r2SCAN gives Mo substituting for Al at the Σ11 (113)[1-10] symmetric tilt grain boundary in L12 Al3Sc (substituting on the most compressed Al site, one solute atom per 1.11 nm²) (remark: not checked against measurements) a segregation energy from a substitutional site in bulk Al3Sc (negative if bound) of 0.16 eV.